Simulation summary

bare Ru(0001) versus methylated amorphous SiO2 (a model of SiOCH), with 2.8 Si-CH3 and 1.4 OH per nm², initial uptake of (1-ethyl-1,4-cyclohexadiene)(ethylbenzene)ruthenium after the inhibitor butanal (100 Pa; a full layer wherever it stays), precursor at 10 Pa
functional: transition-state theory on optB88-vdW//r2SCAN+rVV10 (no better than guessing on published processes)
remark: r2SCAN+rVV10 missed its lab check on sticking probabilities; first steps on ideal surfaces, not a film's selectivity; one patch of a glass that a learned potential made; the limits are for a further step that takes 1 s or no time; the slab may have a lower form; this approach missed its lab check on selectivity; uptake on Ru(0001) is rough; uptake on SiOCH may be too low
lower limit of the common logarithm of the Ru(0001)-to-SiOCH uptake-rate ratio at 150 °C: -9.3
lower limit of the common logarithm of the Ru(0001)-to-SiOCH uptake-rate ratio at 250 °C: -7.1
lower limit of the common logarithm of the Ru(0001)-to-SiOCH uptake-rate ratio at 350 °C: -5.6
upper limit of log10(R_Ru(0001)/R_SiOCH) for uptake at 150 °C: -7.3
upper limit of log10(R_Ru(0001)/R_SiOCH) for uptake at 250 °C: -2.9
upper limit of log10(R_Ru(0001)/R_SiOCH) for uptake at 350 °C: -0.7